{"formula": "rhombohedral BaTiO3", "case": "under uniaxial strain of -2.4% in the [1-100] direction, other dimensions fixed", "xc": "PBEsol", "strain energy [meV per atom]": 7.073, "σ_uniaxial (tensile > 0) [GPa]": -7.331}
{"formula": "Ca2OPo", "sg": "P4/nmm", "xc": "HSE06", "remark": "doubtful", "hole effective mass mh* harmonically averaged over directions [m0]": 0.379}